Simulation summary

crystal, space group, method, mean distance from In to its 6 nearest neighbours [Å]
Mo2InGaO8, Imm2, r2SCAN, 2.146
Cl3In, C2/m, HSE06+D3, 2.529